We ran PBE on Li4GeS3O (Cmc21) (remark: doubtful: the cell and its end members may not have kept one structure) and found that its energy of mixing ΔE_mix (reference states: Li4GeO4 and Li4GeS4, both in space group Cmcm) is 55.10 meV/atom.